With r2SCAN+rVV10, we obtain for RbSnIBr$_2$ in Pnma a ρ$_{calc}$ of 4.26 g cm⁻³, a decomposition energy (negative if stable) of 26 meV/atom and an E$_{coh}$ of 2.95 eV per atom.
Calculations on KNaSi$_2$O$_5$ in P2$_1$ with DFT-r2SCAN yield a ρ$_{calc}$ of 2.50 g cm⁻³ and an E$_{coh}$ of 5.54 eV per atom.
Calculations on WIrSi in Pnma with DFT-r2SCAN yield a ρ$_{calc}$ of 15.84 g cm⁻³.
With r2SCAN+rVV10, we obtain for 3C-SiC a ρ$_{calc}$ of 3.23 g cm⁻³, a decomposition energy (negative if stable) of -324 meV/atom and an E$_{coh}$ of 6.59 eV per atom. Experimentally, it has a density of 3.17 g/cm³ (β, fcc) and a cohesive energy of 1227 kJ/mol (β, 0 K, from formation enthalpies).
With r2SCAN+rVV10, we obtain for ScAcS$_3$ in Pnma a ρ$_{calc}$ of 5.17 g cm⁻³, a decomposition energy (negative if stable) of -53 meV/atom and an E$_{coh}$ of 5.91 eV per atom.
Calculations on LiGeI$_3$ in R3m with r2SCAN+D4 yield a ρ$_{calc}$ of 4.39 g cm⁻³ and a decomposition energy (negative if stable) of 47 meV/atom.
Calculations on CdIr$_3$Sb$_3$S$_5$ in R3 with r2SCAN+rVV10 yield a ρ$_{calc}$ of 8.81 g cm⁻³, a decomposition energy (negative if stable) of 277 meV/atom, an E$_{coh}$ of 4.32 eV per atom and a DOS at E$_F$ of 0.55 per eV per atom.
Calculations on KTlO$_2$ in I$\bar{4}$2d with DFT-r2SCAN yield a ρ$_{calc}$ of 6.11 g cm⁻³ and a decomposition energy (negative if stable) of 82 meV/atom.
Calculations on CsCl-type TiFe with DFT-r2SCAN yield a ρ$_{calc}$ of 6.79 g cm⁻³, a decomposition energy (negative if stable) of -49 meV/atom, an E$_{coh}$ of 4.90 eV per atom and a DOS at E$_F$ of 0.19 per eV per atom. Experiment gives it a density of 6.5 g/cm³ (298 K, as-cast).
With r2SCAN+rVV10, we obtain for Sr$_2$BC$_2$N$_2$(CN) in Cm a ρ$_{calc}$ of 3.11 g cm⁻³, a decomposition energy (negative if stable) of 455 meV/atom and an E$_{coh}$ of 5.74 eV per atom.
Calculations on Ra3Cd2O3S2 in R3m with DFT-r2SCAN yield a ρ$_{calc}$ of 6.73 g cm⁻³, a decomposition energy (negative if stable) of 21 meV/atom and an E$_{coh}$ of 4.02 eV per atom.
With DFT-r2SCAN, we obtain for RbCrI$_3$ in P$\bar{1}$ a ρ$_{calc}$ of 4.05 g cm⁻³, a decomposition energy (negative if stable) of 25 meV/atom and an E$_{coh}$ of 2.64 eV per atom.
Calculations on Li$_2$ZnV$_3$O$_8$ in R3 with r2SCAN+U yield a ρ$_{calc}$ of 4.24 g cm⁻³ and a decomposition energy (negative if stable) of 31 meV/atom.
With DFT-r2SCAN, we obtain for MgCoH3 in R-3c a ρ$_{calc}$ of 3.97 g cm⁻³, a decomposition energy (negative if stable) of 42 meV/atom and an E$_{coh}$ of 2.90 eV per atom.
With DFT-r2SCAN, we obtain for alpha-HC(NH$_2$)$_2$SnI$_3$ in Amm2 a ρ$_{calc}$ of 3.51 g cm⁻³, a decomposition energy (negative if stable) of 58 meV/atom and an E$_{coh}$ of 3.35 eV per atom.
Calculations on Ta$_4$Co$_4$Si$_7$ in I4/mmm with DFT-r2SCAN yield a ρ$_{calc}$ of 10.04 g cm⁻³, a decomposition energy (negative if stable) of -4 meV/atom, an E$_{coh}$ of 6.14 eV per atom and a DOS at E$_F$ of 0.48 per eV per atom.